DFT results

alumotantite (aluminum orthotantalate), (010) facet, 5.6 Å slab / DFT-PBE (remark: doubtful: it includes the strain energy of another functional's geometry) / surface formation energy 0.9 J/m2
lithium calcium orthosilicate(100) (I-42m, No. 121), 10.0 Å slab / DFT-r2SCAN / surface formation energy 1.1 J/m2
LiGaSe2 (I-42d), (110) surface, 10.4 Å film / DFT-PBEsol / surface formation energy 0.5 J/m2
InGaAs2(11-20) (P3m1, No. 156), 8.3 Å slab / PET-OMat-S+D3(BJ) (machine-learned potential) / surface formation energy 0.6 J/m2
NiCu (P-6m2), (11-20) surface, 4.9 Å film / MEAM (force field) / surface formation energy 1.6 J/m2
TaNb(010) (Cmme, No. 67), 4.7 Å slab / PW91 (remark: doubtful: it includes the strain energy of another functional's geometry) / surface formation energy 2.2 J/m2
InAlAsSb(11-20) (P3m1, No. 156), 6.5 Å slab / PET-OMAD-S (machine-learned potential) / surface formation energy 0.5 J/m2
Na5LiC6(010) (Imm2, No. 44), 6.1 Å slab / DFT-r2SCAN / surface formation energy 0.5 J/m2
Ni2Au(100) (C2/m, No. 12), 6.5 Å slab / DFT (LDA) (remark: doubtful: it includes the strain energy of another functional's geometry) / surface formation energy 1.8 J/m2
Sr2MgB2S6(100) (C2/m, No. 12), 9.7 Å slab / DFT-PBE (remark: doubtful: it includes the strain energy of another functional's geometry) / surface formation energy 0.5 J/m2
ZrPtGe2 (Pmn21), (010) surface, 12.4 Å film / r²SCAN+SOC (remark: doubtful: it includes the strain energy of another functional's geometry) / surface formation energy 1.2 J/m2
Pb3SSe2 (Immm), (001) surface, 13.0 Å film / PET-OMAD-S (machine-learned potential) / surface formation energy 0.4 J/m2
InGa2Al2As5(11-20) (R3m, No. 160), 8.1 Å slab / DFT-PBEsol / surface formation energy 0.7 J/m2
TiTaW2(010) (Cmm2, No. 35), 9.2 Å slab / DFT-PBE / surface formation energy 2.6 J/m2
MgSn2O3 (P21/m), (010) surface, 6.0 Å film / LAK (remark: doubtful: it includes the strain energy of another functional's geometry) / surface formation energy 0.6 J/m2
RuNiSi4 (P4/mmm), (101) surface, 15.9 Å film / r²SCAN+rVV10 (remark: doubtful: the cells may differ in a second way, such as a distortion that only some of them made, so their differences needn't come from the stated change) / surface formation energy 1.4 J/m2
WGeSi(100) (I4mm, No. 107), 8.1 Å slab / DFT-PBEsol / surface formation energy 2.5 J/m2
In6P3SbAs2(10-10) (P31m, No. 157), 6.4 Å slab / MACE-MPA-0+D3(BJ) (machine-learned potential) / surface formation energy 0.6 J/m2
Co2GeSi(100) (P2_1, No. 4), 4.5 Å slab / PET-OMat-S (machine-learned potential) / surface formation energy 1.4 J/m2
TiVSi4(110) (F222, No. 22), 8.1 Å slab / DFT-PBE / surface formation energy 2.3 J/m2
ScInN2(010) (C2/m, No. 12), 6.5 Å slab / DFT-PBEsol / surface formation energy 2.1 J/m2
NiAs-type chromium monoantimonide(10-10), 10.3 Å slab / WC (remark: doubtful: it includes the strain energy of another functional's geometry) / surface formation energy 1.2 J/m2
MnAu2 (I4/mmm), (001) surface, 17.4 Å film / DFT (LDA) / surface formation energy 2.2 J/m2
Ti3O2(10-11) (R-3c, No. 167), 8.4 Å slab / PBE+D2 (remark: doubtful: it includes the strain energy of another functional's geometry) / surface formation energy 2.1 J/m2